Computed values

When Y2B2O in R-3m is calculated with DFT (r2SCAN), the mass per unit volume is 5.57 g cm⁻³, the E_hull (compound itself excluded from the hull) is -1 meV per atom, the cohesive energy of the solid is 6.36 eV atom⁻¹ and the total DOS at the Fermi energy is 0.28 per eV per atom. When Sc3SnN in Pm-3m is calculated with DFT (r2SCAN), the mass per unit volume is 5.06 g cm⁻³, the E_hull (compound itself excluded from the hull) is -10 meV per atom, the cohesive energy of the solid is 5.32 eV atom⁻¹ and the total DOS at the Fermi energy is 0.57 per eV per atom. We ran DFT (r2SCAN) on MgHf2InB4 in Pmm2 and found that its mass per unit volume is 8.75 g cm⁻³, its cohesive energy of the solid is 5.83 eV atom⁻¹ and its total DOS at the Fermi energy is 0.276 per eV per atom. We ran DFT (r2SCAN) on ordered Mg0.5Zn0.5InNS in Pca2_1 and found that its mass per unit volume is 4.76 g cm⁻³, its E_hull (compound itself excluded from the hull) is 44 meV per atom and its cohesive energy of the solid is 3.60 eV atom⁻¹.